{"formula": "substitutional Ta at a lattice site 1.7 Å below the ferromagnetic Ni(100) surface", "xc": "rev-vdW-DF2", "height of Ta relative to the top atomic plane of the clean surface [Å]": -1.57, "off-site relaxation distance of tantalum [Å]": 0.12, "Ta–Ni NN distance [Å]": 2.48, "Bader charge of the tantalum atom [e]": 1.23, "change in slab magnetic moment Δμ [μ_B]": -4.5, "largest host-lattice atomic displacement u_max [Å]": 0.15}